compound; system; method; remark; lg of the substrate-to-substrate uptake rate ratio, W(110) divided by Si3N4, T = 150 °C; lg of the substrate-to-substrate uptake rate ratio, W(110) divided by Si3N4, T = 250 °C; lg of the substrate-to-substrate uptake rate ratio, W(110) divided by Si3N4, T = 350 °C
bare W(110) versus amorphous Si3N4 with surface densities of 4.3 nm⁻² NH2 and 4.3 nm⁻² NH; "initial uptake of Mo(CO)6 after the inhibitor aniline (100 Pa; a full layer wherever it stays), p_precursor = 10 Pa"; transition-state theory on r2SCAN+rVV10 (no better than guessing on published processes); "this method missed its lab check on sticking probabilities; first steps on ideal surfaces, not a film's selectivity; one patch of a glass that a learned potential made; the slab has a lower form; this approach missed its lab check on selectivity; uptake on W(110) may be too high"; 11.8; 10.3; 9.3